Simulation summary

Crystal & Symmetry & Case & expt. & Method & Remark & Result \\
\hline
As4 Be1 Cd1 Si2 & I$\bar{4}$ & Ag-on-Cd substitution ($\mathrm{Ag_{Cd}}$) & - & the study of a defect (r2SCAN, against HSE06's band edges) & - & defect formation energy at mid-gap under the most favorable growth conditions 0.31 eV \\
Cd3(AsO4)2 & P21/c & (010) surface & - & r2SCAN+rVV10 & - & E$_{surf}$ 0.8 J/m2 \\
Ge1 Ti2 Zr1 & P4$_{2}$/n & - & - & r2SCAN+rVV10 & - & enthalpy of formation -0.5 eV atom⁻¹ \\
Al1 Ca1 Cu2 & P6$_{3}$/mmc & - & - & DFT (r2SCAN) & - & mean E$_{vac}$ for a set of vacancies 1.54 eV \\
domeykite (Cu$_{3}$As) & - & - & Cu3As (phase not stated): formation enthalpy -11.715 kJ/mol (298.15 K) & DFT-PBEsol & - & enthalpy of formation 0.0 eV atom⁻¹ \\
Ca2 K2 O7 Si2 (10$\bar{1}$0) surface & P$\bar{3}$1m & - & - & r2SCAN+rVV10 & about 0.8 eV more on a face of like energy & electron affinity E$_{ea}$ calculated with a semilocal XC functional -1.39 eV; ionization energy (IE) calculated with a semilocal XC functional 4.23 eV \\
C1 Hf6 N2 (2$\bar{1}$$\bar{1}$1) surface & P$\bar{3}$1m & - & - & DFT (r2SCAN) & - & work function Φ 4.0 eV \\
Cs24Cr7VO28 & P1 & - & - & hybrid DFT (HSE06) & - & crystal density 4.68 g cm⁻³; ΔE vs. competing phases 11 meV atom⁻¹ \\
Sr3Au4Al4 & I-43m & (100) surface & - & DFT (r2SCAN) & - & E$_{surf}$ 1.0 J/m2 \\
ordered GaSb$_{0.125}$P$_{0.875}$ & F$\bar{4}$3m & - & - & DFT (r2SCAN) & - & atomic volume 21 Å³/atom \\
ThMo2Ge2C & P4/mbm & - & - & r2SCAN+rVV10 & - & atomic volume 17 Å³/atom \\
C2 Mo1 Ti1 & R$\bar{3}$m & - & - & DFT (r2SCAN) & - & enthalpy of formation -0.5 eV atom⁻¹ \\